Computed values

| crystal | symmetry | case | functional | remark | result |
|---|---|---|---|---|---|
| 2H-WSe2 | - | point defect N_Se | DD-RSH-CAM | - | nearest-neighbor N-W distance (charge state 0) 1.99 Å; displacement of N from the lattice site in charge state 0 0.71 Å; nearest-neighbor N-W distance (charge state -1) 2.01 Å; displacement of N from the lattice site in charge state -1 0.67 Å |
| amorphous InGaZnO4 quenched at 270 K/ps | - | O atom (bonded to 1 In and 2 Ga at 1.80 to 2.38 Å), defect-free, quenched sample 1 | r2SCAN meta-GGA | such values missed their lab check; a learned potential made the glass | ¹⁷O NMR quadrupolar coupling parameter C_Q 4.63 MHz; electric field gradient asymmetry parameter 0.59 |
| gaseous MoCl2(PMe3)2⁻ | - | doublet, anion of: dichlorobis(trimethylphosphine)molybdenum | B2GP-PLYP-D3(BJ)//ωB97X-D3(BJ) | a ground state's spin is unsure | quartet-state electronic energy with respect to the doublet state 0.23 eV |
| wurtzite GaN | P6_3mc | Al_Ga-N_i pair, charge -1, atom: Ga with 4 N at 1.80 to 1.96 Å, 1.8 Å from the defect | r2SCAN meta-GGA | - | QTAIM atomic charge of Ga in the ground state 1.59 e; Bader charge difference Δq of Ga (defective minus pristine crystal) -0.02 e |